formula, symmetry, system, functional, "shortest H–Zr bond length at the defect (96-site supercell, single k-point) [Å]", mean O–Zr distance over 2 neighbors of the defect O atom in a 96-site cell with one k-point [Å]
HZO (HfZrO4), "Pc, No. 7", "defect pair of hydrogen in an interstitial position and a native oxygen interstitial, polar orthorhombic phase, Hf and Zr in alternate (001) planes, charge -3, C1 symmetry", HSE06 at r2SCAN's lattice, 1.922, 2.060